GGA-PBEsol gives N-site Cl at the (10-12) twin boundary in TaN (WC structure type) (A = 0.69 nm² per solute) (remark: not checked against measurements) a segregation energy from a substitutional site in bulk TaN (negative if bound) (most stable site) of -2.36 eV.